Computed values

Task: estimate the RPA@r²SCAN result for C4MoSiW2 (space group P3m1) (P3m1 atomic arrangement with 40% mixed pairs).
Answer: total energy with respect to the P3m1 configuration with 20% unlike-atom pairs -0.489 meV per atom

Q: What does OFR2 give for Pb2ZnSeTe2 (space group I4/mmm) (remark: doubtful: the gap is so narrow that the bands may be crossed or inverted)?
A: The calculated minimum direct band gap is 0.495 eV.

Task: estimate the PET-OMat-S (machine-learned potential) result for Ga2NbTi2 (space group P4/mbm).
Answer: mean atomic volume 16.7 Å³ per atom

Task: estimate the hybrid DFT (HSE06) result for Ru5Rh (space group C2/m).
Answer: electronic density of states near the Fermi level (within about 0.4 eV) 0.702 states/eV per atom

Q: What does SCAN+rVV10 give for N2RbV (space group Fd-3m) (remark: doubtful)?
A: The harmonic mean of the directional hole effective masses is 0.285 m_0.

Task: estimate the DFT (PBEsol) result for Hf4Fe3Ir (space group P4/mmm).
Answer: C33 269.4 GPa, C44 67.50 GPa, maximum site-projected spin moment 0.569 μ_B, Poisson's ratio ν_H in the Hill approximation 0.352, polycrystalline longitudinal sound velocity 4.373 km s⁻¹ and polycrystalline shear wave velocity 2.087 km s⁻¹

Task: estimate the optB88-vdW result for Ga2MgPt4Sc (space group Amm2).
Answer: electronic density of states near the Fermi level (within about 0.2 eV) 0.336 states/eV per atom

Task: estimate the DFT (PBE) result for As2Ni3P5Sn (space group P2_1/m).
Answer: magnetization M 0.00 μ_B/atom

Q: What does AM05 give for WY2 (space group I4/mmm)?
A: The mean atomic volume is 25.2 Å³ per atom.

Q: What does DFT (LDA) give for Al2C2Cr3Hf (space group P3m1)?
A: The calculated energy band gap is 0.00 eV.

Task: estimate the DFT (LDA) result for Li2InGaSSe3 (space group P1).
Answer: average electron effective mass 0.23 m_0

Q: What does AM05 give for Hg2SiTe4 (space group I-42m)?
A: The mean atomic volume is 34.1 Å³ per atom.

Task: estimate the DFT (LDA) result for CoAl2 (space group Fm-3m).
Answer: mean atomic volume 14.3 Å³ per atom

Task: estimate the hybrid DFT (HSE06) result for HfNi4S4 (space group I-42m) (+1% biaxial strain parallel to (110), zero out-of-plane strain).
Answer: electronic density of states near the Fermi level (within about 0.2 eV) 0.585 states/eV per atom, energy difference ΔE with respect to the unstrained lattice 2.185 meV per atom and half-trace of the in-plane stress tensor (compression negative) 2.055 GPa

Task: estimate the r²SCAN+rVV10 result for Al2CuNi2Pt (space group Amm2) (-1.6% axial strain in the [001] direction).
Answer: calculated energy band gap 0.00 eV

Task: estimate the HSE06+D3 result for C6H2F4O2 (space group P21/c) (at 1 GPa).
Answer: calculated energy band gap 4.32 eV